Simulation summary

Task: estimate the r2SCAN meta-GGA result for AgVO3 (space group Cmcm).
Answer: electron occupation of the 4d subshell per silver atom 9.8, centre of gravity of the occupied Ag 4d states with respect to the top of the valence band -1.39 eV, electron occupation of the 3d subshell per vanadium atom 2.9, centre of gravity of the occupied V 3d states with respect to the top of the valence band -4.39 eV, electron occupation of the 2p subshell per oxygen atom 4.8 and centre of gravity of the occupied O 2p states with respect to the top of the valence band -3.55 eV

Q: What does r2SCAN meta-GGA give for W2MoCr (space group No. 123)?
A: The electron occupation of the 5d subshell per tungsten atom is 4.8, the centroid of the occupied W 5d PDOS (E_F = 0) is -3.06 eV, the electron occupation of the 4d subshell per molybdenum atom is 5.3, the centroid of the occupied Mo 4d PDOS (E_F = 0) is -3.02 eV, the electron occupation of the 3d subshell per chromium atom is 5.2 and the centroid of the occupied Cr 3d PDOS (E_F = 0) is -2.27 eV.

Task: estimate the r2SCAN+rVV10 result for MgSnAsP (space group I212121).
Answer: electron occupation of the 5s subshell per tin atom 1.3, centre of gravity of the occupied Sn 5s states with respect to the top of the valence band -7.87 eV, electron occupation of the 5p subshell per tin atom 2.2, electron occupation of the 4s subshell per arsenic atom 1.7, centre of gravity of the occupied As 4s states with respect to the top of the valence band -10.22 eV and electron occupation of the 4p subshell per arsenic atom 4.1

Task: estimate the r2SCAN meta-GGA result for Ca5La (space group No. 123).
Answer: electron occupation of the 5d subshell per lanthanum atom 2.7, centroid of the occupied La 5d PDOS (E_F = 0) -0.73 eV, electron occupation of the 4f subshell per lanthanum atom 0.1 and centroid of the occupied La 4f PDOS (E_F = 0) -0.39 eV

Q: What does r2SCAN meta-GGA give for 3R-calcium disilicide (space group No. 166)?
A: The electron occupation of the 3p subshell per silicon atom is 3.2 and the centroid of the occupied Si 3p PDOS (E_F = 0) is -3.49 eV.

Q: What does r2SCAN meta-GGA give for NiAuGa (space group No. 12)?
A: The electron occupation of the 4p subshell per gallium atom is 2.4 and the centroid of the occupied Ga 4p PDOS (E_F = 0) is -4.20 eV.

Task: estimate the r2SCAN+U result for Ba4FePu3O12 (space group No. 2).
Answer: electron occupation of the 5p subshell per barium atom 5.9, centre of gravity of the occupied Ba 5p states with respect to the top of the valence band -12.07 eV, electron occupation of the 3d subshell per iron atom 5.6, centre of gravity of the occupied Fe 3d states with respect to the top of the valence band -6.41 eV, electron occupation of the 6d subshell per plutonium atom 1.5 and centre of gravity of the occupied Pu 6d states with respect to the top of the valence band -3.83 eV

Task: estimate the r2SCAN+rVV10 result for PbLaAgTe3 (space group No. 11).
Answer: electron occupation of the 4d subshell per silver atom 9.9, centre of gravity of the occupied Ag 4d states with respect to the top of the valence band -4.15 eV, electron occupation of the 6s subshell per lead atom 1.9, centre of gravity of the occupied Pb 6s states with respect to the top of the valence band -7.41 eV, electron occupation of the 6p subshell per lead atom 1.8 and electron occupation of the 5d subshell per lanthanum atom 1.9

Q: What does r2SCAN+rVV10 give for CoSc6Br10 (space group P-1)?
A: The electron occupation of the 3d subshell per cobalt atom is 7.8, the centre of gravity of the occupied Co 3d states with respect to the top of the valence band is -1.91 eV, the electron occupation of the 3d subshell per scandium atom is 1.8, the centre of gravity of the occupied Sc 3d states with respect to the top of the valence band is -2.53 eV, the electron occupation of the 4p subshell per bromine atom is 5.4 and the centre of gravity of the occupied Br 4p states with respect to the top of the valence band is -4.54 eV.

Q: What does r2SCAN meta-GGA give for In8GaSn5 (space group I-4)?
A: The electron occupation of the 5s subshell per indium atom is 1.3, the centroid of the occupied In 5s PDOS (E_F = 0) is -4.78 eV, the electron occupation of the 5p subshell per indium atom is 1.7, the centroid of the occupied In 5p PDOS (E_F = 0) is -3.71 eV, the electron occupation of the 4s subshell per gallium atom is 1.3 and the centroid of the occupied Ga 4s PDOS (E_F = 0) is -5.58 eV.

Q: What does r2SCAN meta-GGA give for Y2NiSn (space group P21/m)?
A: The electron occupation of the 4d subshell per yttrium atom is 2.0, the centroid of the occupied Y 4d PDOS (E_F = 0) is -1.88 eV, the electron occupation of the 3d subshell per nickel atom is 8.9, the centroid of the occupied Ni 3d PDOS (E_F = 0) is -1.76 eV, the electron occupation of the 5s subshell per tin atom is 1.4 and the centroid of the occupied Sn 5s PDOS (E_F = 0) is -7.66 eV.

Q: What does r2SCAN meta-GGA give for Pd5GeSi (space group No. 123)?
A: The electron occupation of the 4d subshell per palladium atom is 9.3, the centroid of the occupied Pd 4d PDOS (E_F = 0) is -3.24 eV, the electron occupation of the 4s subshell per germanium atom is 1.5, the centroid of the occupied Ge 4s PDOS (E_F = 0) is -8.72 eV, the electron occupation of the 4p subshell per germanium atom is 2.6 and the centroid of the occupied Ge 4p PDOS (E_F = 0) is -4.31 eV.

Q: What does r2SCAN meta-GGA give for La2IrZn7 (space group No. 115)?
A: The electron occupation of the 3d subshell per zinc atom is 10 and the centroid of the occupied Zn 3d PDOS (E_F = 0) is -7.34 eV.

Q: What does r2SCAN meta-GGA give for AuSc3N2 (space group P63/mmc)?
A: The electron occupation of the 5d subshell per gold atom is 9.6, the centroid of the occupied Au 5d PDOS (E_F = 0) is -4.76 eV, the electron occupation of the 3d subshell per scandium atom is 1.6, the centroid of the occupied Sc 3d PDOS (E_F = 0) is -3.17 eV, the electron occupation of the 2p subshell per nitrogen atom is 4.3 and the centroid of the occupied N 2p PDOS (E_F = 0) is -3.98 eV.

Q: What does r2SCAN meta-GGA give for ordered In0.5Ga4.5Sn (space group No. 123)?
A: The electron occupation of the 5s subshell per indium atom is 1.1, the centroid of the occupied In 5s PDOS (E_F = 0) is -5.11 eV, the electron occupation of the 5p subshell per indium atom is 1.8, the centroid of the occupied In 5p PDOS (E_F = 0) is -4.73 eV, the electron occupation of the 4s subshell per gallium atom is 1.3 and the centroid of the occupied Ga 4s PDOS (E_F = 0) is -5.38 eV.

Q: What does r2SCAN+rVV10 give for SrGa2Cl8 (space group P2/c)?
A: The electron occupation of the 4s subshell per gallium atom is 0.8, the centre of gravity of the occupied Ga 4s states with respect to the top of the valence band is -7.54 eV, the electron occupation of the 4p subshell per gallium atom is 1.5, the electron occupation of the 3p subshell per chlorine atom is 5.5 and the centre of gravity of the occupied Cl 3p states with respect to the top of the valence band is -1.28 eV.

Q: What does r2SCAN meta-GGA give for BaZnGaAl2 (space group No. 107)?
A: The electron occupation of the 4p subshell per gallium atom is 2.7, the centroid of the occupied Ga 4p PDOS (E_F = 0) is -2.51 eV, the electron occupation of the 3p subshell per aluminum atom is 2.5 and the centroid of the occupied Al 3p PDOS (E_F = 0) is -2.91 eV.

Task: estimate the r2SCAN meta-GGA result for NaGdRe4O16·4H2O (space group No. 118).
Answer: electron occupation of the 2p subshell per oxygen atom 4.8, centre of gravity of the occupied O 2p states with respect to the top of the valence band -1.94 eV, electron occupation of the 1s subshell per hydrogen atom 0.3 and centre of gravity of the occupied H 1s states with respect to the top of the valence band -6.15 eV

Task: estimate the r2SCAN+U result for CuCrTeO6 (space group No. 102).
Answer: electron occupation of the 3d subshell per copper atom 8.9, centroid of the occupied Cu 3d PDOS (E_F = 0) -5.27 eV, electron occupation of the 3d subshell per chromium atom 4.0, centroid of the occupied Cr 3d PDOS (E_F = 0) -2.67 eV, electron occupation of the 5s subshell per tellurium atom 0.7 and centroid of the occupied Te 5s PDOS (E_F = 0) -10.68 eV

Q: What does r2SCAN meta-GGA give for GdNi4As2 (space group No. 136)?
A: The electron occupation of the 5d subshell per gadolinium atom is 2.5, the electron occupation of the 4f subshell per gadolinium atom is 7.1, the centroid of the occupied Gd 4f PDOS (E_F = 0) is -5.09 eV, the electron occupation of the 3d subshell per nickel atom is 8.9, the centroid of the occupied Ni 3d PDOS (E_F = 0) is -1.92 eV and the electron occupation of the 4s subshell per arsenic atom is 1.5.

Task: estimate the r2SCAN meta-GGA result for Nb14WPt (space group No. 65).
Answer: electron occupation of the 4d subshell per niobium atom 4.2, centroid of the occupied Nb 4d PDOS (E_F = 0) -1.78 eV, electron occupation of the 5d subshell per tungsten atom 5.0, centroid of the occupied W 5d PDOS (E_F = 0) -1.98 eV, electron occupation of the 5d subshell per platinum atom 8.7 and centroid of the occupied Pt 5d PDOS (E_F = 0) -4.32 eV

Q: What does r2SCAN meta-GGA give for Ba2Ti6O11N2 (space group No. 12)?
A: The electron occupation of the 2p subshell per nitrogen atom is 4.1 and the centre of gravity of the occupied N 2p states with respect to the top of the valence band is -2.13 eV.

Q: What does r2SCAN meta-GGA give for ordered NaSe0.5S1.5 (space group No. 14)?
A: The electron occupation of the 4p subshell per selenium atom is 3.5, the electron occupation of the 3p subshell per sulfur atom is 4.8 and the centre of gravity of the occupied S 3p states with respect to the top of the valence band is -1.49 eV.

Q: What does r2SCAN meta-GGA give for Sm2Pd2Cd (space group No. 127)?
A: The electron occupation of the 5d subshell per samarium atom is 2.2, the centroid of the occupied Sm 5d PDOS (E_F = 0) is -2.26 eV, the electron occupation of the 4d subshell per palladium atom is 9.3, the centroid of the occupied Pd 4d PDOS (E_F = 0) is -3.36 eV, the electron occupation of the 4d subshell per cadmium atom is 9.9 and the centroid of the occupied Cd 4d PDOS (E_F = 0) is -8.85 eV.